First-principles data

optB86b-vdW on r2SCAN geometries predicts that solute Ni atoms in Cu (No. 225) (remark: the same calculation in r2SCAN missed its lab check on differences between solutes) has an equilibrium activation enthalpy of vacancy-assisted diffusion, with its most stable site as the zero of energy of 2.20 eV.

PBEsol on r2SCAN geometries predicts that solute Al atoms in W (No. 229) (remark: the same calculation in r2SCAN missed its lab check on differences between solutes) has an equilibrium activation enthalpy of vacancy-assisted diffusion, with its most stable site as the zero of energy of 5.19 eV.